First-principles data

Compound	Space group	Case	Theory	Remark	Result
Ca4Ga2Al	R-3m, No. 166	(10-11) face, 13.1 Å film	r²SCAN	-	WF 2.95 eV
W2Fe3Al2	R3m, No. 160	Mn-for-Fe substitution (Mn_Fe) (site 1 of 3), 1 in 12	DFT-LDA	doubtful	total magnetization of the cell 0.319 Bohr magnetons; maximum local spin moment 0.085 Bohr magnetons
YAuCuIn	-	(110) surface slab, about 10 Å thick, with Ag for the outermost Au	r²SCAN	-	N(E) within ~0.2 eV of EF 0.578 states/eV per atom
CsCl-type RuAl	-	Zr-for-Al substitution (Zr_Al), 1 in 16	LAK	-	N(E) within ~0.4 eV of EF 0.719 states/eV per atom
Pd8AuZn2	Immm, No. 71	Cd-for-Zn substitution (Cd_Zn), 1 in 6	GGA-PBEsol	-	N(E) within ~0.4 eV of EF 0.958 states/eV per atom
YNi3Si3	I4/mmm, No. 139	Au-for-Ni substitution (Au_Ni) (5-fold site), 1 in 12	HSE	-	energy of substitution 1.20 eV
Ni2B	Fm-3m	neutral B vacancy, 24-atom cell, B-rich	HSE	doubtful: it includes the strain energy of another functional's geometry	formation energy E_f 2.37 eV
Mg7YZn5	Cm, No. 8	neutral Zn-on-Mg antisite (Zn_Mg) (next to 7 Mg, 1 Y and 6 Zn), 26-atom cell, from the pure elements	SevenNet-0 (machine-learned potential)	-	formation energy E_f 0.01 eV
Zn2AlNO2	Cmc21	Cu substituting for Zn, 1 in 12	r²SCAN	-	energy of substitution 2.35 eV
CdHgSSe	P3m1	(11-20) surface, 6.3 Å film	DFT-LDA	-	E_vac − E_CBM 4.41 eV
CoCu2	P-6m2, No. 187	(11-20) face, 4.9 Å film	GGA-PBEsol	-	WF 4.53 eV
NbRhAl2	-	(110) surface slab, about 8 Å thick (on the ordered crystal's own axes)	r²SCAN	-	WF 4.41 eV